DFT results

Within rev-vdW-DF2, free-standing Janus MoSSe ML (2H) containing Se at one Mo site is found to have a thermodynamically stable charge state with the Fermi level at mid-gap of 0.00 e.
The reaction MoCp2H2 → C10H11Mo* + H* (by C-H scission; MoCp2H2 = bis(cyclopentadienyl)dihydridomolybdenum) at a full inhibitor layer of acetic acid (bound by AcOH → C2H3O2* + ½ H2; 7.4 per nm²), less one molecule per cell, on W (110), bare (1.48 nm² cell) was studied in optB88-vdW//r2SCAN+rVV10 (remark: not checked against measurements; a higher saddle may lie on the way), where its E<sub>TS</sub> relative to the separated reactants equals 2.94 eV and its activation barrier relative to the adsorbed state equals 3.50 eV.
Within r2SCAN with HSE06 band edges, a manganese interstitial defect in O<sub>2</sub>Zr in Pca2<sub>1</sub>, orthorhombic (remark: a lower state may be missing) is found to have a zero-phonon transition energy for electron capture by the q = +3 defect of 2.89 eV, a Franck–Condon relaxation energy on electron trapping by the +3 charge state of 0.97 eV, a mean phonon energy of the q → q − 1 electron-capture transition with q = +3 of 61 meV, a lower bound on the Huang–Rhys factor S for electron capture in charge state +3 of 15.9, a configuration-coordinate crossing-point barrier for electron capture by the +3 charge state of 0.95 eV and a luminescence band width at 300 K for capture of an electron by the defect with charge +3 of 0.63 eV.
the conversion of hexafluoroacetylacetonate and H<sub>2</sub>O<sub>2</sub> to hexafluoroacetylacetone (enol) and OOH on rhodium (111) (all species adsorbed) (Hhfac: hexafluoroacetylacetone (enol), hfac: hexafluoroacetylacetonate) was studied in harmonic transition-state theory on RPBE//rev-vdW-DF2 (remark: a bond is so stretched that an adsorbate may be little more than its pieces), where its log10 of the reverse rate constant in s⁻¹ at 300 °C, per site at unit coverages equals 7.5.
Within r2SCAN ΔSCF on r2SCAN+rVV10 geometries, a surface Al atom (bonded to 6 Ni and 2 Al, and to 2 O of the adsorbate; 0.3 Å above the adsorbate-free surface's top heavy atom) beside reacted O3 (split into 3 × O (on Al and Ni)) on NiAl(110) (clean surface) (coverage 1.08 per nm²) (remark: its lab check passed, but had no case like this; other products may be lower) is found to have an E<sub>B</sub>(Al 2p3/2) − E<sub>B</sub>(substrate Al 2p3/2) of 0.64 eV, an Al 2p3/2 BE shift from the substrate line (initial-state part only) of 0.25 eV and an Al 2p3/2 core-level shift from the substrate line (final-state part only) of 0.39 eV.
A manganese atom occupying a molybdenum lattice site in molybdenite (MoS<sub>2</sub>) in P6<sub>3</sub>/mmc, hexagonal (with the pure elements as reservoirs) was studied in hybrid DFT (HSE06) (remark: a hybrid suits this metal reservoir poorly; not checked against measurements), where its midgap formation energy equals 2.59 eV, its equilibrium charge state for a mid-gap Fermi level equals -1 e, its E<sub>form</sub> at the VBM (q = +1) equals 2.51 eV, its E<sub>form</sub> at the VBM (q = 0) equals 2.64 eV, its E<sub>form</sub> at the VBM (q = -1) equals 3.32 eV and its E<sub>form</sub> at the VBM (q = -2) equals 4.67 eV.
Within r2SCAN+rVV10, Ti-alloyed polar Pca2₁ Hf<sub>0.5</sub>Zr<sub>0.5</sub>O<sub>2</sub> with Ti on 12.5% of cation sites (stress-free, one quasi-random Hf14Zr14Ti4O64 cell, lowest unconstrained path found for polarization reversal in 32 formula units) (remark: not checked against measurements; may be too low; the saddle is unconfirmed) is found to have a polarization reversal barrier of 31.4 meV per formula unit.
A hydrogen–carbon defect pair (H<sub>i</sub>–C<sub>Si</sub>) in c-Si (charge -1, atom: Si with 1 C at 1.96 Å and 3 Si at 2.34 to 2.41 Å, 2.0 Å from the defect) was studied in r2SCAN ΔSCF (remark: such values missed their lab check; one k-point can split like atoms by about 0.3 eV; the frozen core may make Si's shifts 10 to 20% too large), where its Si 2p binding energy shift with respect to the pristine bulk equals 0.22 eV, its initial-state contribution to the Si 2p core-level shift relative to the perfect crystal equals 0.18 eV and its final-state contribution to the Si 2p core-level shift relative to the perfect crystal equals 0.04 eV.
Within DFT (r2SCAN), an O vacancy in a stack of amorphous Al2O3 between TaN(001) electrodes with 4.8 more O per nm² (7.8 Å from the electrode's outer plane at interface 1, in the amorphous Al2O3, at a site bonded to 3 Al, 8.0×10¹³ per cm²) (remark: one site in one model) is found to have a q at E<sub>F</sub> of the electrode of 2 e, a number of electrons transferred from the defect to the electrode (Bader) of 0.85 and a shortest Al–Al interatomic distance across the vacancy of 3.34 Å.
oxygen interstitial (O_i) in amorphous Ga-Zn oxide with Ga:Zn = 5:1 (at a site where it rests at charge 0 as a peroxide ion, with O bonded to Ga at 1.84 Å, and O bonded to Ga at 1.87 Å, Ga at 1.93 Å) was studied in DD-PBE0 (remark: a learned potential made the glass; not checked against measurements, and a related check on crystals missed; one site in one model), where its (0/-2) level's depth below the conduction band minimum equals 2.21 eV and its (0/-2) level relative to the valence band maximum equals 2.48 eV.
Within optB88-vdW//rev-vdW-DF2, the reaction ring-C5* → CCCCC* on Ru(0001) (ring-C5: a ring of bare carbon atoms) (remark: not checked against measurements) is found to have a ΔE<sub>rxn</sub> (species adsorbed separately) of -1.60 eV.
Within r2SCAN with a full core hole, an O atom (neighbours Ga at 1.91 Å (which has 4 O), In at 2.21 Å (4 O), In at 2.33 Å (6 O), In at 2.42 Å (6 O); 1.95 Å from the defect) at an O vacancy (charge +2; the missing O was bonded to 3 In and 1 Zn; nearest metals In at 2.2 Å, Zn at 2.3 Å, In at 2.4 Å, In at 2.6 Å and Ga at 3.1 Å) in InGaZnO<sub>4</sub> in the amorphous phase (1 eV broadening, energy scale calibrated to ZnO's measured peak) (remark: such values missed their lab check; a learned potential made the glass) is found to have an oxygen K-edge photoabsorption onset (defined by σ reaching 0.25 Mb) of 531.97 eV, an O K-edge XAS intensity-weighted average energy (IWAE, 528–548 eV) of 538.07 eV, an energy of the 1st of 3 peaks in the oxygen K-edge X-ray absorption spectrum of 533.2 eV, an energy of the 2nd of 3 peaks in the O K-edge XANES of 540.3 eV and an energy of the 3rd of 3 absorption maxima at the oxygen K edge of 546.5 eV.
Within harmonic transition-state theory on rev-vdW-DF2, Ta(HF)(NH)F* → Ta(NH)F* + HF* on the N-terminated ε-TaN(10-11) surface (remark: this method missed its lab check on barriers; freeing the products takes more than this barrier; a reactant or product has no intact minimum) is found to have a log₁₀ of the forward rate constant k<sub>f</sub> (s⁻¹) at 200 °C of 8.6, a log₁₀ of the forward rate constant k<sub>f</sub> (s⁻¹) at 300 °C of 9.5 and a log₁₀ of the forward rate constant k<sub>f</sub> (s⁻¹) at 400 °C of 10.1.
Within DFT (r2SCAN), an O atom (bonded to 1 In, 1 Ga and 2 Zn; 3.66 Å from the defect) at interstitial H (charge -1; as a hydroxyl; nearest metals Ga at 2.5 Å, Zn at 2.7 Å, In at 2.8 Å, Ga at 3.4 Å and Zn at 3.6 Å) in amorphous In-Ga-Zn oxide (In:Ga:Zn = 1:1:4) (remark: not checked against measurements; a learned potential made the glass; metals trap two of the electrons, and in HSE06 such forms are almost never as stable as charge +1; includes a lasting rearrangement of the glass; without the cell's charged background, about 0.2 eV higher per unit of positive charge; with the core hole its sign may differ) is found to have an initial-state oxygen 1s core-electron binding energy minus its mean value in the film without defects of 0.03 eV and an O 1s BE shift (initial state only, same atom, defective minus pristine) of -0.71 eV.
A Zn atom (bonded to 4 O; 2.40 Å from the defect) at interstitial H (charge +1; as a hydroxyl; nearest metals Zn at 2.4 Å, Zn at 2.4 Å, Zn at 2.5 Å, Ga at 2.6 Å and Ga at 2.7 Å) in amorphous Ga-Zn mixed oxide with a molar Ga-to-Zn ratio of 1:1 was studied in DFT (r2SCAN) (remark: not checked against measurements; a learned potential made the glass; includes a lasting rearrangement of the glass; without the cell's charged background, about 0.2 eV higher per unit of positive charge; with the core hole its sign may differ), where its initial-state zinc 1s core-electron binding energy minus its mean value in the film without defects equals 0.12 eV and its Zn 1s BE shift (initial state only, same atom, defective minus pristine) equals -0.17 eV.
A Hf atom (in Cl3Hf; bonded to 3 Cl, and to N of the surface) of the adsorbed product of the step HfCl4 → HfCl3* + Cl* on TiN(100) (clean surface) (coverage 0.86 per nm²) was studied in RPBE ΔSCF on r2SCAN+rVV10 geometries (remark: not checked against measurements; the program warned about the relaxation's electronic state; the product may have lower forms; less sure for a transition metal in a compound), where its XPS chemical shift of Hf 4f7/2 vs. Hf bonded to 4 Cl in HfCl<sub>4</sub>(g) (adsorbate-free surface work function added) equals -5.49 eV.